{"formula": "substitutional antimony on an iridium site in a-Ir₄₅Ta₅₅", "case": "averaged over sites", "xc": "PBEsol on r2SCAN geometries", "remark": "the same calculation in r2SCAN missed its lab check; a learned potential made the glass; only 2 sites gave a value; sites were chosen for an easy hop of the host's atom", "activation energy of the vacancy hop relative to Ir's own (barrier difference less binding) [eV]": -1.03}
{"formula": "substitutional magnesium on an iridium site in a-Ir₄₅Ta₅₅", "case": "averaged over sites", "xc": "RPBE on r2SCAN geometries", "remark": "the same calculation in r2SCAN missed its lab check; a learned potential made the glass; only 1 site gave a value; sites were chosen for an easy hop of the host's atom", "activation energy of the vacancy hop relative to Ir's own (barrier difference less binding) [eV]": 0.00}